Relaxed structures from a DFT study of a Si dangling bond (backed by three Si) near the interface of HfSiO4 on Si(001)

They can include metastable forms and reference structures, such as a clean host or a free molecule. Learned potentials proposed many of the starting structures, and made any amorphous part.

A reaction's end (H6Hf19O89Si123), relaxed in r2SCAN:
237
Lattice="10.8885 0 0 0 10.8885 0 -1.2979 0.0441 32.6726" pbc="T T T"
O 9.26 1.439 0.13
O 1.224 3.946 0.054
O 3.609 6.826 0.068
Si 4.84 5.78 0.428
Si 5.638 10.251 0.426
Si 0.263 5.227 0.451
Si 8.115 2.507 0.624
Si 7.448 8.659 0.608
Si 10.362 0.358 0.685
Si 2.298 2.892 0.737
Si 2.561 7.931 0.713
Si 9.343 4.186 1.725
Si 6.495 1.242 1.755
Si 6.47 6.881 1.78
Si 3.857 9.537 1.84
Si 3.862 4.157 1.894
Si 9.204 9.577 1.873
Si 1.059 1.422 2.035
Si 1.12 6.731 2.052
Si 5.211 2.693 3.141
Si 7.908 5.499 3.079
Si 2.487 0.007 3.22
Si 10.578 8.182 3.212
Si 7.872 0.033 3.271
Si 10.599 2.854 3.283
Si 5.144 8.159 3.268
Si 2.526 5.436 3.377
Si 6.585 4.094 4.489
Si 3.828 1.393 4.567
Si 9.245 1.431 4.594
Si 9.214 6.826 4.556
Si 1.103 9.532 4.56
Si 6.52 9.54 4.612
Si 1.101 4.109 4.678
Si 3.846 6.835 4.689
Si 10.637 0.04 5.91
Si 7.901 2.778 5.947
Si 5.242 5.436 5.936
Si 5.168 0.034 5.952
Si 2.468 2.718 5.974
Si 10.6 5.499 5.953
Si 2.447 8.206 5.979
Si 7.888 8.177 5.955
Si 1.101 1.363 7.33
Si 6.543 1.401 7.295
Si 3.848 4.099 7.294
Si 9.265 4.124 7.326
Si 1.079 6.843 7.316
Si 6.56 6.808 7.338
Si 3.814 9.569 7.336
Si 9.277 9.557 7.274
Si 7.909 0.022 8.632
Si 2.471 5.473 8.633
Si 2.46 0.025 8.713
Si -0.257 2.749 8.675
Si 5.198 2.754 8.667
Si 7.922 5.468 8.715
Si -0.264 8.212 8.665
Si 5.184 8.187 8.679
Si 3.854 1.404 10.035
Si 9.245 1.377 10.012
Si 1.136 4.116 10.016
Si 3.807 6.824 10.029
Si 9.286 6.858 10.047
Si 6.569 9.556 10.028
Si 6.539 4.104 10.059
Si 1.095 9.534 10.057
Si -0.288 0.018 11.369
Si 5.214 0.039 11.389
Si 7.88 2.707 11.402
Si 2.523 2.786 11.388
Si -0.212 5.494 11.369
Si 5.169 5.482 11.402
Si 2.466 8.174 11.42
Si 7.915 8.2 11.416
Si 1.136 1.379 12.635
Si 9.283 4.111 12.646
Si 3.866 9.555 12.734
Si 6.518 1.373 12.836
Si 3.859 4.135 12.827
Si 1.131 6.809 12.813
Si 6.523 6.841 12.763
Si 9.259 9.575 12.789
Si -0.193 2.764 13.93
Si 2.47 0.041 14.02
Si 7.887 5.396 14.014
Si -0.26 8.193 14.119
Si 5.183 2.762 14.237
Si 2.52 5.488 14.227
Si 5.209 8.247 14.167
Si 7.879 10.891 14.201
Si 9.352 1.462 15.297
Si 9.174 6.819 15.343
Si 1.091 4.042 15.424
Si 1.17 9.561 15.417
Si 3.693 1.4 15.509
Si 6.634 4.092 15.57
Si 3.912 6.871 15.607
Si 6.565 9.534 15.684
Si -0.109 0.2 16.618
Si -0.467 5.313 16.573
Si 5.771 5.941 16.746
Si 8.382 2.984 16.786
Si 7.488 7.599 16.789
Si 2.744 8.521 16.847
Si 4.901 10.804 16.833
Si 2.031 2.453 16.906
O 9.381 4.224 17.237
O 0.918 1.276 17.4
O 3.81 9.684 17.513
H 9.996 10.343 17.634
O 0.33 6.205 17.671
O 5.331 0.824 18.14
O 8.207 2.062 18.093
O 2.121 8.173 18.33
O 2.37 2.998 18.395
O 5.713 5.742 18.367
O 7.904 7.54 18.37
H 6.02 9.087 18.802
H 5.027 5.302 18.895
H 5.654 8.445 18.858
Hf 0.534 7.197 19.314
O 3.098 0.654 19.627
Si 4.725 1.024 19.621
O 9.89 8.578 19.808
O -0.358 0.471 19.854
Hf 3.166 9.431 19.933
Hf 8.787 1.739 19.963
Hf 1.449 2.076 19.967
O 9.776 5.887 19.989
O -0.168 3.261 20.125
O 5.011 2.485 20.227
O 7.451 0.402 20.298
O 4.154 5.045 20.312
Hf 8.201 7.279 20.312
O 4.025 7.726 20.335
O 1.238 9.265 20.328
O 1.793 6.266 20.443
O 8.278 3.649 20.456
Si -0.268 9.865 20.534
O 5.133 10.587 20.524
Si 9.675 4.396 20.709
Si 3.345 6.349 20.896
O 2.603 3.141 21.132
Si 4.136 3.595 21.057
O 7.532 8.981 21.223
Si 6.576 10.369 21.446
O 6.998 6.217 21.626
O 1.337 0.949 21.902
O 9.295 1.669 22.113
O 3.117 9.781 22.085
O -0.664 9.915 22.094
O 9.933 4.735 22.282
O 9.246 7.359 22.304
O 4.845 3.88 22.513
O 3.489 6.463 22.475
O 5.699 9.248 22.604
Si 2.624 0.321 22.74
O 6.891 0.559 22.664
O 3.797 1.377 22.927
Si 7.983 1.673 23.129
Si 9.624 6.045 23.195
Hf 7.309 8.006 23.162
Hf -0.218 0.413 23.335
Hf 6.515 5.048 23.304
Hf 4.079 8.185 23.312
O 7.286 3.11 23.364
O 5.702 6.966 23.868
O 8.212 5.905 24.027
O 2.029 8.025 24.03
O 1.819 0.047 24.134
Hf 4.55 2.691 24.222
O 0.001 6.211 24.163
O 8.867 1.008 24.364
O 7.829 9.13 24.636
Si 1.296 6.836 24.879
O 5.652 1.295 25.014
O -0.266 10.035 24.969
O 3.965 9.189 25.144
O 5.596 4.392 25.167
O 2.392 5.682 25.22
O 2.98 3.128 25.336
Hf 1.715 9.438 25.735
Hf 8.823 10.315 25.793
Si 2.494 4.406 26.21
O 0.915 7.69 26.203
Si 5.882 1.091 26.578
Si 4.514 9.25 26.673
O 7.419 0.682 26.922
O 1.038 4.282 26.94
O 9.809 1.172 26.953
O 5.641 8.149 27.054
O 5.042 10.713 27.071
Hf 5.687 4.422 27.208
O 1.179 10.617 27.244
O 5.583 2.491 27.293
O 3.563 4.625 27.444
O 8.951 9.172 27.403
O 3.142 9.09 27.502
O 7.606 4.71 27.728
Si 0.184 0.776 27.825
O 1.113 2.016 28.391
O 5.176 6.139 28.644
Si 5.787 7.646 28.616
Hf 8.385 1.097 28.679
Hf 0.579 4.093 28.786
O 9.549 3.207 28.887
Si 8.455 8.891 28.907
O 3.53 0.849 29.039
Si 8.627 4.601 28.979
O 7.369 7.676 28.999
O -0.942 5.612 29.054
O -0.612 0.311 29.194
O 5.231 3.803 29.543
O 7.82 10.266 29.47
Si 2.302 1.696 29.562
O 1.604 5.715 29.642
O 4.89 8.569 29.572
Hf 3.664 5.046 29.695
Hf 3.336 9.784 29.652
O 7.152 2.077 29.781
O -1.099 8.512 29.817
O 2.396 3.307 29.886
O 1.609 8.772 29.914
O 7.704 4.558 30.322
Si 6.531 3.405 30.427
Hf 0.165 7.017 30.39
O 1.578 0.661 30.592
Hf 0.19 10.098 30.732
O 3.853 10.267 31.548
O 3.98 5.389 31.581
O -0.955 6.101 31.718
H 6.58 8.297 31.914
O 6.11 3.197 31.965
O -1.032 10.793 32.047
O 0.406 8.422 32.051
H 1.704 2.23 32.32

A reaction's end (H6Hf19O89Si123), relaxed in HSE06:
237
Lattice="10.8885 0 0 0 10.8885 0 -1.2979 0.0441 32.6726" pbc="T T T"
O 1.188 3.958 0.102
O 3.59 6.834 0.096
O 9.245 1.446 0.167
Si 0.239 5.247 0.476
Si 4.818 5.789 0.453
Si 5.617 10.265 0.464
Si 8.101 2.515 0.64
Si 10.346 0.361 0.706
Si 2.545 7.942 0.737
Si 7.421 8.678 0.651
Si 2.268 2.909 0.77
Si 9.315 4.205 1.741
Si 6.473 1.261 1.774
Si 6.441 6.896 1.807
Si 3.834 4.175 1.921
Si 3.833 9.55 1.866
Si 9.178 9.596 1.904
Si 1.032 1.433 2.06
Si 1.093 6.752 2.073
Si 7.879 5.514 3.097
Si 2.46 0.02 3.24
Si 5.184 2.71 3.159
Si 10.549 8.199 3.234
Si 7.844 0.054 3.29
Si 10.567 2.872 3.295
Si 5.114 8.175 3.288
Si 2.496 5.456 3.396
Si 6.552 4.115 4.503
Si 3.797 1.413 4.581
Si 9.211 1.456 4.607
Si 9.179 6.844 4.571
Si 1.07 9.553 4.577
Si 6.487 9.56 4.624
Si 1.067 4.129 4.688
Si 3.81 6.858 4.704
Si 10.602 0.065 5.916
Si 5.207 5.46 5.941
Si 5.135 0.053 5.961
Si 2.432 2.739 5.981
Si 7.867 2.801 5.957
Si 10.565 5.518 5.961
Si 2.412 8.227 5.99
Si 7.851 8.199 5.964
Si 1.061 1.389 7.333
Si 6.504 1.426 7.298
Si 3.808 4.128 7.293
Si 9.227 4.147 7.333
Si 6.516 6.833 7.344
Si 1.04 6.868 7.318
Si 3.776 9.593 7.341
Si 9.236 9.587 7.275
Si 7.871 0.052 8.633
Si 2.428 5.498 8.633
Si 2.418 0.051 8.709
Si -0.298 2.773 8.68
Si 5.158 2.785 8.657
Si 7.879 5.493 8.711
Si -0.307 8.239 8.656
Si 5.14 8.212 8.684
Si 3.807 1.442 10.016
Si 9.2 1.408 10.018
Si 1.09 4.147 10.014
Si 3.755 6.851 10.03
Si 9.239 6.888 10.032
Si 1.045 9.563 10.044
Si 6.528 9.587 10.022
Si 6.496 4.13 10.052
Si -0.332 0.042 11.363
Si 5.17 0.087 11.358
Si 7.835 2.744 11.405
Si 2.479 2.815 11.376
Si -0.27 5.526 11.354
Si 5.127 5.506 11.389
Si 2.4 8.202 11.409
Si 7.876 8.227 11.405
Si 1.084 1.416 12.62
Si 9.229 4.161 12.652
Si 6.48 6.869 12.74
Si 3.807 9.61 12.674
Si 6.469 1.406 12.826
Si 3.819 4.158 12.81
Si 1.05 6.842 12.803
Si 9.218 9.595 12.783
Si -0.248 2.8 13.913
Si 2.426 0.075 13.985
Si 7.834 5.447 14.034
Si -0.338 8.208 14.147
Si 5.15 8.307 14.075
Si 7.831 0.024 14.173
Si 5.142 2.794 14.235
Si 2.456 5.516 14.172
Si 9.291 1.49 15.271
Si 1.048 4.079 15.396
Si 9.062 6.873 15.421
Si 1.138 9.595 15.383
Si 3.651 1.416 15.484
Si 3.853 6.939 15.471
Si 6.591 4.128 15.581
Si 6.491 9.547 15.618
Si -0.513 5.342 16.549
Si -0.149 0.23 16.566
Si 5.614 5.975 16.659
Si 8.35 3.001 16.793
Si 2.732 8.553 16.798
Si 4.88 10.82 16.797
Si 1.996 2.469 16.86
Si 7.319 7.669 16.874
O 9.373 4.224 17.211
O 0.878 1.304 17.333
O 3.84 9.666 17.499
O 0.305 6.206 17.649
H 9.958 10.376 17.584
H 5.011 5.617 17.962
O 5.359 0.826 18.094
O 8.217 2.102 18.121
O 2.384 2.967 18.349
O 2.102 8.195 18.266
O 7.675 7.875 18.444
O 7.171 5.433 19.28
Hf 0.62 7.131 19.307
H 6.229 5.413 19.511
O 3.179 0.629 19.623
Si 4.811 0.982 19.6
H 7.553 4.594 19.69
O -0.315 0.367 19.82
O 9.943 8.472 19.788
Hf 8.879 1.64 19.941
Hf 3.219 9.392 19.886
Hf 1.574 2.079 19.974
O 9.858 5.824 20.015
O 4.186 7.707 20.055
O 5.12 2.426 20.24
O -0.078 3.2 20.164
O 7.537 0.335 20.278
O 4.424 5.034 20.274
O 2.006 6.197 20.288
Hf 8.194 7.185 20.261
O 1.293 9.163 20.336
O 5.224 10.512 20.448
O 8.387 3.6 20.471
Si -0.22 9.765 20.506
Si 9.795 4.344 20.75
Si 3.556 6.359 20.728
Si 4.282 3.597 21.034
O 2.737 3.179 21.074
O 7.581 8.91 21.222
Si 6.643 10.303 21.413
O 7.021 6.219 21.77
O 1.402 0.93 21.868
O 3.193 9.751 22.041
O 9.333 1.623 22.082
O -0.604 9.86 22.066
O -0.874 4.683 22.318
O 3.652 6.587 22.3
O 9.283 7.29 22.308
O 4.918 3.86 22.526
O 6.936 0.52 22.622
O 5.752 9.215 22.594
Si 2.676 0.278 22.702
O 3.825 1.351 22.925
Si 8.023 1.629 23.104
Si 9.681 6.004 23.216
Hf 7.364 7.963 23.151
Hf -0.174 0.362 23.301
O 7.339 3.065 23.364
Hf 6.578 5.023 23.399
Hf 4.168 8.177 23.359
O 5.752 6.963 23.951
O 2.12 7.978 24.04
O 8.299 5.835 24.085
O 1.851 10.878 24.079
Hf 4.562 2.665 24.221
O 0.074 6.191 24.156
O 8.917 0.961 24.328
O 7.904 9.087 24.632
Si 1.358 6.811 24.886
O 5.651 1.277 25.032
O -0.221 10.018 24.954
O 5.619 4.351 25.198
O 2.445 5.654 25.233
O 3.978 9.224 25.189
O 3.003 3.107 25.346
Hf 1.747 9.43 25.724
Hf 8.863 10.286 25.785
Si 2.526 4.38 26.226
O 0.963 7.677 26.193
Si 5.913 1.076 26.59
Si 4.519 9.268 26.718
O 7.45 0.649 26.903
O 1.071 4.27 26.948
O -1.061 1.17 26.954
O 5.634 8.156 27.087
O 5.063 10.722 27.12
Hf 5.709 4.403 27.248
O 1.211 10.653 27.195
O 5.652 2.473 27.316
O 8.979 9.155 27.409
O 3.588 4.595 27.463
O 3.148 9.104 27.541
Si 0.208 0.776 27.817
O 7.625 4.716 27.753
O 1.12 2.014 28.413
Si 5.787 7.646 28.642
Hf 8.409 1.09 28.666
O 5.176 6.139 28.667
Hf 0.595 4.093 28.791
O 9.569 3.206 28.886
Si 8.47 8.886 28.906
Si 8.647 4.592 28.997
O 7.371 7.684 29.01
O 3.514 0.84 29.09
O -0.923 5.601 29.079
O -0.589 0.291 29.177
O 7.847 10.265 29.461
Si 2.29 1.692 29.6
O 5.259 3.808 29.552
O 4.893 8.558 29.607
Hf 3.673 5.036 29.724
O 1.615 5.714 29.657
Hf 3.344 9.776 29.691
O 7.184 2.072 29.782
O -1.094 8.503 29.83
O 2.398 3.305 29.904
O 1.603 8.791 29.942
O 7.729 4.542 30.339
Si 6.557 3.39 30.433
Hf 0.17 7.018 30.414
O 1.551 0.683 30.636
Hf 0.176 10.106 30.755
O 3.961 5.388 31.611
O 3.842 10.269 31.587
O -0.953 6.111 31.743
O 6.118 3.186 31.964
H 6.551 8.322 31.956
O 0.402 8.432 32.068
O -1.055 10.793 32.068
H 1.669 2.256 32.345

A reaction's end (H6Hf19O89Si123), relaxed in HSE06:
237
Lattice="10.8885 0 0 0 10.8885 0 -1.2979 0.0441 32.6726" pbc="T T T"
O 1.214 3.947 0.098
O 3.612 6.828 0.101
O 9.265 1.438 0.163
Si 4.838 5.779 0.447
Si 0.258 5.23 0.479
Si 5.634 10.253 0.457
Si 8.12 2.506 0.641
Si 7.441 8.667 0.645
Si 10.362 0.354 0.713
Si 2.56 7.931 0.733
Si 2.292 2.896 0.768
Si 9.34 4.188 1.745
Si 6.497 1.245 1.774
Si 6.466 6.881 1.802
Si 3.861 4.161 1.917
Si 3.855 9.535 1.864
Si 9.199 9.582 1.904
Si 1.057 1.422 2.062
Si 1.117 6.737 2.074
Si 7.906 5.502 3.096
Si 2.487 0.007 3.24
Si 5.212 2.696 3.157
Si 10.575 8.186 3.233
Si 7.869 0.04 3.292
Si 10.595 2.858 3.301
Si 5.141 8.159 3.286
Si 2.524 5.441 3.395
Si 6.584 4.097 4.502
Si 3.829 1.396 4.582
Si 9.242 1.437 4.61
Si 9.211 6.828 4.572
Si 1.101 9.535 4.576
Si 6.517 9.542 4.626
Si 1.1 4.113 4.691
Si 3.843 6.838 4.705
Si 10.636 0.045 5.919
Si 5.243 5.439 5.945
Si 5.167 0.036 5.963
Si 2.467 2.722 5.983
Si 7.899 2.784 5.958
Si 10.599 5.503 5.963
Si 2.446 8.21 5.991
Si 7.886 8.182 5.965
Si 1.099 1.367 7.336
Si 6.541 1.406 7.301
Si 3.848 4.103 7.298
Si 9.264 4.128 7.334
Si 1.078 6.848 7.322
Si 6.558 6.812 7.345
Si 3.813 9.573 7.344
Si 9.276 9.564 7.28
Si 7.91 0.03 8.634
Si 2.473 5.478 8.633
Si 2.457 0.029 8.715
Si -0.258 2.753 8.678
Si 5.197 2.759 8.668
Si 7.921 5.474 8.717
Si -0.266 8.217 8.665
Si 5.183 8.191 8.683
Si 3.851 1.408 10.031
Si 9.243 1.385 10.015
Si 1.139 4.121 10.01
Si 3.805 6.828 10.031
Si 9.286 6.863 10.045
Si 6.571 9.563 10.024
Si 6.536 4.11 10.056
Si 1.092 9.538 10.053
Si -0.288 0.023 11.363
Si 5.213 0.044 11.378
Si 7.877 2.72 11.399
Si 2.524 2.793 11.38
Si -0.208 5.499 11.357
Si 5.17 5.485 11.4
Si 2.461 8.178 11.415
Si 7.916 8.206 11.41
Si 1.136 1.387 12.622
Si 9.285 4.128 12.635
Si 3.865 9.559 12.716
Si 6.51 1.384 12.823
Si 3.862 4.134 12.821
Si 1.13 6.808 12.807
Si 6.525 6.849 12.752
Si 9.264 9.576 12.781
Si -0.201 2.768 13.908
Si 2.481 0.053 13.996
Si 7.904 5.427 14.006
Si -0.258 8.191 14.114
Si 5.2 8.248 14.147
Si 5.183 2.766 14.236
Si 2.523 5.487 14.214
Si 7.873 10.899 14.169
Si 9.341 1.462 15.269
Si 1.08 4.047 15.397
Si 9.161 6.854 15.37
Si 1.193 9.562 15.38
Si 3.686 1.398 15.508
Si 6.655 4.114 15.536
Si 3.919 6.864 15.593
Si 6.549 9.553 15.64
Si -0.122 0.175 16.563
Si -0.47 5.321 16.552
Si 5.8 5.962 16.722
Si 8.387 2.985 16.767
Si 7.451 7.667 16.8
Si 2.762 8.522 16.827
Si 4.907 10.795 16.828
Si 1.989 2.435 16.872
O 9.389 4.221 17.204
O 0.896 1.249 17.337
O 3.868 9.636 17.521
H 5.098 3.34 17.563
H 9.991 10.318 17.584
O 0.329 6.193 17.66
H 4.391 3.45 17.769
O 5.351 0.799 18.134
O 8.214 2.078 18.082
O 5.779 5.752 18.338
O 2.09 8.204 18.289
O 2.297 2.975 18.369
O 7.765 7.7 18.404
H 5.116 5.291 18.87
Hf 0.552 7.188 19.295
O 3.119 0.644 19.614
Si 4.749 0.994 19.615
O -0.355 0.457 19.839
O 9.902 8.564 19.789
Hf 3.178 9.416 19.907
Hf 8.79 1.737 19.952
Hf 1.455 2.074 19.977
O 9.762 5.89 19.966
O -0.168 3.254 20.128
O 4.08 7.715 20.181
O 7.445 0.416 20.301
O 5.026 2.441 20.255
O 4.205 5.023 20.286
Hf 8.191 7.299 20.297
O 1.248 9.245 20.32
O 8.285 3.646 20.448
O 1.857 6.268 20.377
Si -0.254 9.851 20.515
O 5.155 10.531 20.482
Si 9.677 4.4 20.693
Si 3.414 6.365 20.809
O 2.626 3.142 21.112
Si 4.16 3.584 21.051
O 7.552 8.988 21.234
Si 6.586 10.361 21.436
O 7.01 6.233 21.633
O 1.349 0.938 21.893
O 9.293 1.655 22.106
O 3.137 9.769 22.071
O -0.649 9.908 22.072
O 9.945 4.745 22.26
O 9.252 7.36 22.299
O 3.552 6.535 22.383
O 4.85 3.878 22.512
O 5.711 9.237 22.6
Si 2.63 0.302 22.728
O 6.891 0.547 22.66
O 3.788 1.366 22.94
Si 7.984 1.66 23.122
Si 9.635 6.047 23.18
Hf 7.326 8 23.162
Hf -0.218 0.398 23.321
Hf 6.529 5.043 23.303
Hf 4.106 8.191 23.334
O 7.289 3.097 23.356
O 5.719 6.96 23.876
O 8.228 5.897 24.017
O 2.058 8.002 24.039
O 0.013 6.209 24.144
O 1.813 10.908 24.111
Hf 4.55 2.686 24.222
O 8.872 0.996 24.354
O 7.846 9.113 24.643
Si 1.302 6.825 24.877
O 5.645 1.298 25.027
O -0.267 10.034 24.961
O 5.608 4.384 25.163
O 2.388 5.666 25.223
O 3.953 9.201 25.172
O 2.989 3.127 25.343
Hf 1.709 9.433 25.729
Hf 8.824 10.309 25.795
Si 2.501 4.398 26.219
O 0.911 7.684 26.19
Si 5.883 1.093 26.587
Si 4.497 9.267 26.7
O 7.415 0.668 26.926
O 9.8 1.168 26.967
O 1.053 4.269 26.953
O 5.619 8.163 27.075
O 5.031 10.728 27.088
Hf 5.693 4.424 27.209
O 1.174 10.635 27.217
O 5.604 2.496 27.299
O 3.573 4.624 27.446
O 8.953 9.176 27.415
O 3.127 9.106 27.525
O 7.61 4.714 27.737
Si 0.181 0.772 27.83
O 1.103 2.009 28.411
Si 5.774 7.649 28.63
Hf 8.385 1.091 28.683
O 5.171 6.139 28.651
Hf 0.577 4.089 28.794
O 9.547 3.205 28.887
Si 8.453 8.891 28.914
Si 8.627 4.593 28.986
O 7.356 7.688 29.003
O 3.512 0.842 29.074
O -0.942 5.601 29.072
O -0.611 0.299 29.196
O 7.827 10.265 29.481
Si 2.285 1.69 29.585
O 5.236 3.807 29.561
O 4.876 8.558 29.592
Hf 3.665 5.038 29.712
O 1.597 5.708 29.657
Hf 3.331 9.781 29.687
O 7.157 2.076 29.785
O -1.106 8.502 29.83
O 2.387 3.303 29.892
O 1.597 8.783 29.935
O 7.707 4.551 30.328
Si 6.538 3.398 30.436
Hf 0.156 7.01 30.41
O 1.559 0.664 30.617
Hf 0.175 10.095 30.75
O 3.965 5.386 31.599
O 3.849 10.265 31.581
O -0.952 6.095 31.744
O 6.126 3.19 31.975
H 6.575 8.31 31.952
O 0.41 8.415 32.065
O -1.036 10.781 32.079
H 1.69 2.24 32.342
